Simulation summary

Ti substituting for Sc in ScCo (Pm-3m) (1 in 16) was studied in PBEsol (remark: doubtful: the moment doesn't fit the electron count, so bands are partly filled on this k-mesh), where its total magnetic moment per cell equals 3.217 Bohr magnetons and its highest spin magnetic moment among all atomic sites equals 0.344 Bohr magnetons.

Within LDA, an Ir(Pt) center (site 1 of 3) in platinum(II) sulfide (P4_2/m, no. 84) (on 1 of 16 sublattice sites) (remark: doubtful: the moment doesn't fit the electron count, so bands are partly filled on this k-mesh) is found to have a total magnetic moment per cell of 0.596 Bohr magnetons and a highest spin magnetic moment among all atomic sites of 0.316 Bohr magnetons.

A neutral Br vacancy (next to 2 Ca and 1 Hg) in Ca2HgBr6 (C2/m) (27-atom cell) was studied in LDA (remark: doubtful), where its total magnetic moment per cell equals 0.500 Bohr magnetons and its highest spin magnetic moment among all atomic sites equals 0.241 Bohr magnetons.

Within r2SCAN-L, Mo substituting for Si in Mg2SiO4 (P-3m1) (1 in 6) is found to have a total magnetic moment per cell of 2 Bohr magnetons and a highest spin magnetic moment among all atomic sites of 1.589 Bohr magnetons.

A neutral As vacancy in Ga5AlN5As (P3m1) (48-atom cell) was studied in TPSSh, where its total magnetic moment per cell equals 1 Bohr magnetons and its highest spin magnetic moment among all atomic sites equals 0.156 Bohr magnetons.

Within r2SCAN+D3(BJ), a Tc(Mn) center in MnCoO4 (C2/m, no. 12) (on 1 of 6 sublattice sites) is found to have a total magnetic moment per cell of 18 Bohr magnetons and a highest spin magnetic moment among all atomic sites of 2.661 Bohr magnetons.

A Co(Ru) center in LiLa2RuO6 (C2/m, no. 12) (on 1 of 4 sublattice sites) was studied in optB88-vdW (remark: not the ground state), where its total magnetic moment per cell equals 9.007 Bohr magnetons and its highest spin magnetic moment among all atomic sites equals 1.562 Bohr magnetons.

A v(Al)[0] center (site 3 of 4) in In4Al4PAs7 (R3m, no. 160) (cell size N_atoms = 48) was studied in LDA (remark: doubtful: the moment doesn't fit the electron count, so bands are partly filled on this k-mesh), where its total magnetic moment per cell equals 0.505 Bohr magnetons and its highest spin magnetic moment among all atomic sites equals 0.086 Bohr magnetons.

Within r2SCAN, S substituting for Se in SrFe2OSe2 (Pmmn) (1 in 8) (remark: not the ground state) is found to have a total magnetic moment per cell of 32 Bohr magnetons and a highest spin magnetic moment among all atomic sites of 3.366 Bohr magnetons.

Within LDA, a vanadium-for-Cr substitution in Mg2InCr3S8 (R-3m, no. 166) (on 1 of 6 sublattice sites) (remark: not the ground state; doubtful: the run may have ended in a false, metastable or unconverged electronic or spin state) is found to have a total magnetic moment per cell of 15.04 Bohr magnetons and a highest spin magnetic moment among all atomic sites of 3.239 Bohr magnetons.

Within PBEsol, a v(Sn)[0] center in ZnSnSiO5 (Amm2, no. 38) (cell size N_atoms = 48) (remark: doubtful) is found to have a total magnetic moment per cell of 1.979 Bohr magnetons.

A Pb(Ga) center in Ga2Si2O7 (C2/m, no. 12) (on 1 of 8 sublattice sites) was studied in LDA, where its total magnetic moment per cell equals 0.907 Bohr magnetons and its highest spin magnetic moment among all atomic sites equals 0.217 Bohr magnetons.